Computed values

compound, case, functional, remark, result
"AbC CbA-stacked ZrSSe/ZrS2 heterobilayer with ZrSSe on top, ordered Se-Zr-S from the bottom", "bottom-up stacking notation, uppercase anions, strained into a commensurate 1×1 cell", LDA, not checked against measurements, ΔE vs. AbC AcB stacking 56.09 meV per unit cell; interlayer distance between facing atomic planes 3.384 Å; electrostatic potential step Δφ across the slab (vacuum above minus below) 144.0 mV
a bilayer of BiTeCl (Te-Bi-Cl from the bottom) in AbC CbA stacking, "sites lettered from the bottom, anions in capitals", rev-vdW-DF2, not checked against measurements; sensitive to the choice of valence shells, ΔE vs. AbC AcB stacking 84.72 meV per unit cell; interlayer distance between facing atomic planes 3.802 Å
bilayer of BiTeI (Te-Bi-I from the bottom) in AbC BaC stacking, "sites labeled bottom to top, uppercase for anions and lowercase for cations", HSE06-D3(BJ) on r2SCAN+rVV10 geometries, "not checked against measurements; sensitive to the layer spacing, which this method didn't relax", ΔE vs. AbC AcB stacking -5.64 meV per unit cell
antiparallel bilayer of CdI2-type ZnBr2 midway between AbC AcB and AbC BaC stacking, "sites labeled bottom to top, uppercase for anions and lowercase for cations", r2SCAN+rVV10, not checked against measurements, ΔE vs. AbC AcB stacking 10.94 meV per unit cell; interlayer distance between facing atomic planes 3.389 Å
a bilayer of SnSSe (S-Sn-Se from the bottom) on ZrS2 in AbC CbA stacking, "sites lettered from the bottom, anions in capitals, strained to a common lattice", HSE06-D3(BJ) on r2SCAN+rVV10 geometries, "not checked against measurements; sensitive to the layer spacing, which this method didn't relax", ΔE vs. AbC AcB stacking 114.01 meV per unit cell